Simulation summary

crystal; system; theory; remark; result
(100)-oriented Si slab with a 2×1 reconstruction and every dimer atom singly terminated by H; one impact of a neutral 25 eV He atom, incident along the normal, on a line that passes 1.92 Å from Si 1.2 Å below the top and 0.14 Å from Si 2.5 Å below the top, slab at 0 K, depths below the host's highest atom, negative above it; r²SCAN molecular dynamics; "the pseudopotentials make the closest collision's repulsion too low; one trajectory, not a mean"; "kinetic energy of the slab (at 12.1 fs) 0.45 eV; kinetic energy of the slab (at 13.1 fs) 2.13 eV; kinetic energy of the slab (at 18.8 fs) 8.31 eV; kinetic energy of the slab (at 23.6 fs) 6.37 eV; kinetic energy of the slab (at 30.8 fs) 5.01 eV; kinetic energy of the slab (at 35.6 fs) 4.67 eV"
bare Pt(111) slab; one impact of a neutral 14.3 eV Xe atom, incident at 45° from the normal, on a line that passes 1.61 Å from Pt at the top and 1.20 Å from Pt at the top, slab at 0 K, depths below the host's highest atom, negative above it; r²SCAN molecular dynamics; one trajectory, not a mean; "kinetic energy of the slab (at 90.1 fs) 0.97 eV; kinetic energy of the slab (at 104.3 fs) 2.09 eV; kinetic energy of the slab (at 128.4 fs) 3.71 eV; kinetic energy of the slab (at 186 fs) 2.86 eV; kinetic energy of the slab (at 242.2 fs) 1.62 eV; kinetic energy of the slab (at 279.9 fs) 1.89 eV"